Computed values

We ran DFT (PBEsol) on theta-Ni2Si (P63/mmc) (at 15 GPa) and found that its DOS within ~0.2 eV of EF is 0.521 states/eV per atom.

When HfMoTiN3 (Imm2, #44) (+3% biaxial (001) strain at constant perpendicular cell length) is calculated with DFT (PBE), the DOS within ~0.2 eV of EF is 0.452 states/eV per atom, the E(ε) − E(0) is 35.80 meV/atom and the direction-averaged in-plane stress σip (positive for tension) is 17.17 GPa.